Calculated properties

When CS2Zr2 (I4/mmm) is calculated with LDA, the computed electronic band gap is 0.00 eV.
We ran PBE0@PBE on CdO4Sn3 (P4mm) and found that its computed electronic band gap is 1.82 eV.
When lonsdaleite (C) (P63/mmc) is calculated with B3LYP, the computed electronic band gap is 5.33 eV. In experiments on C (phase not stated), the band gap is 5.5 eV (indirect).
We ran PBE+D3(BJ) on γ-InSe (R3m) and found that its computed electronic band gap is 0.29 eV. When it is measured, the band gap is 1.25 eV (γ, single crystal, 298 K, PL peak energy, exfoliated multilayer flake about 20 nm thick, photoluminescence).
When Bi2O2Se (I4/mmm) (+0.75% [001] uniaxial strain) is calculated with LDA (VWN), the computed electronic band gap is 0.30 eV.
We ran PBEsol on GaIn2O6Sc (P-6m2) and found that its computed electronic band gap is 1.62 eV.
We ran HSE06@PBE on spinel MoNa2O4 (+1% isotropic strain within the (001) plane) and found that its computed electronic band gap is 6.31 eV. Measurements on unstrained MoNa2O4 (Fd-3m) find an optical gap of 4.57 eV (absorption edge from [F(R)hv]^2 plot, UV-Vis diffuse reflectance).
We ran PBE on AlGaLi2O4 (C2221) (+1% isotropic strain within the (001) plane) and found that its computed electronic band gap is 3.78 eV.
We ran LDA on AlAs5GaIn3 (Cm) and found that its computed electronic band gap is 0.00 eV.
We ran LAK on C15 V2Zr (-2.4% isotropic strain within the (001) plane) and found that its computed electronic band gap is 0.00 eV. Measurements on unstrained V2Zr (Fd-3m) find a band gap of 0 eV (a metal, no gap).
When CuO2Sn (P4mm) (-2.4% isotropic strain within the (001) plane) is calculated with PBE+D3(BJ), the computed electronic band gap is 0.00 eV.
When Ge3SeTe2 (C2/m) is calculated with HSE03, the computed electronic band gap is 0.42 eV.
When Ag2O2Pd (Immm) (under +2.25% shear between [010] and [001]) is calculated with optB88-vdW, the computed electronic band gap is 0.00 eV.
When Al2B2N5Sc (R3m) is calculated with r2SCANh, the computed electronic band gap is 3.46 eV.
When 2H-CSi (P63mc) (+1.2% [1-100] uniaxial strain) is calculated with PBE, the computed electronic band gap is 2.28 eV. In experiments on unstrained CSi (2H, P63mc), the band gap is 3.2 eV.
We ran revPBE on Al2B4N5P (Amm2) and found that its computed electronic band gap is 0.00 eV.
We ran HSE03 on Sc2InAlO6 (R3) and found that its computed electronic band gap is 4.80 eV.
When Ga2NP (P-3m1) (constrained to the Al2NP lattice) is calculated with TPSS, the computed electronic band gap is 0.00 eV.
When a nanosheet of PtTe2 (both in-plane lattice constants changed by +4%) is calculated with HSE06@PBE, the computed electronic band gap is 0.90 eV.
When Cd2S3SeZn2 (P3m1) (+2.4% [1-100] uniaxial strain) is calculated with HSE06@PBE, the computed electronic band gap is 1.59 eV.
We ran PBE on CoCuMo2 (P4/mmm) (constrained to the CoCuAl2 lattice) and found that its computed electronic band gap is 0.00 eV.
When O6Sc2SrZr (I-42m) is calculated with PBEsol, the computed electronic band gap is 2.83 eV.
We ran TPSS on B2 ScRu (Pm-3m) (at 8 GPa) and found that its computed electronic band gap is 0.00 eV.
When CdS2Zn (P-4m2) (+2.25% isotropic strain within the (001) plane) is calculated with HSE06@PBE, the computed electronic band gap is 2.51 eV.